Zn2AlSiPSe4 in No. 20
functional: the study of doping limits (r²SCAN, against HSE06's band edges)
n-type doping limit below the conduction band minimum: 0.94 eV
VBM-referenced Fermi energy at the hole-doping limit: 0.86 eV
doping limit (lesser of n-type and p-type): 0.86 eV

Ba9Nb7F53 in P1
functional: r2SCAN
total magnetic moment per atom: 0.00 Bohr magnetons per atom

BaSrHfSnO6 in No. 216
functional: HSE06
calculated minimum vertical gap between the valence and conduction bands: 5.81 eV

Y2Ni in No. 156
functional: r2SCAN
maximum local magnetic moment: 0.17 Bohr magnetons
magnetization: 0.10 T
absolute value of the spin polarization at E_F: 16 %